When Sn2Ge2STe3 [Pm] is calculated with DD-PBE0, the calculated widest gap near the Fermi level is 0.665 eV and the calculated gap between filled and empty levels is 0.665 eV.